DD-PBE0 on HSE06 geometries gives Ca on Ga's site next to interstitial H in β-Ga2O3 in C2/m (charge +1, spin 1/2, on the Ga site with 6 O at a mean 2.00 Å, about C1 symmetry, nucleus: Ga with 6 O at 1.94 to 2.07 Å, 2.07 Å from the atom with the most spin) (remark: the isotropic part lacks core polarization) a ⁶⁹Ga isotropic hyperfine coupling of -42.4 MHz and an axial hyperfine coupling constant b of ⁶⁹Ga (with A∥ = a + 2b) of -0.51 MHz.

PBEsol on HSE06 geometries gives the fluorine–indium complex (F_N–In_Ga) in wurtzite gallium nitride in P63mc (charge +1, spin 1/2, about Cs symmetry, nucleus: Ga with 4 N at 1.93 to 1.95 Å, 3.26 Å from the atom with the most spin, mean of 2 alike) (remark: this charge is never the stable one; the isotropic part lacks core polarization) a ⁶⁹Ga isotropic hyperfine coupling of 37.3 MHz and an axial hyperfine coupling constant b of ⁶⁹Ga (with A∥ = a + 2b) of 2.13 MHz.

HSE06 gives the oxygen–silicon complex (O_P–Si_Ga) in zinc-blende gallium phosphide in F-43m (charge +1, spin 1/2, about Cs symmetry, nucleus: Ga with 3 P at 2.33 to 2.36 Å, with the most spin, mean of 2 alike) (remark: this charge is never the stable one; the isotropic part lacks core polarization) a ⁶⁹Ga isotropic hyperfine coupling of 584 MHz and an axial hyperfine coupling constant b of ⁶⁹Ga (with A∥ = a + 2b) of 52.7 MHz.

HSE06 predicts that interstitial cobalt in zinc-blende gallium arsenide (charge +1, spin 1, about Td symmetry, nucleus: Ga with 4 As at 2.41 to 2.49 Å and 1 Co at 2.57 Å, 2.57 Å from the atom with the most spin, mean of 4 alike) (remark: the isotropic part lacks core polarization) has a ⁶⁹Ga isotropic hyperfine coupling of -0.10 MHz and an axial hyperfine coupling constant b of ⁶⁹Ga (with A∥ = a + 2b) of -0.95 MHz.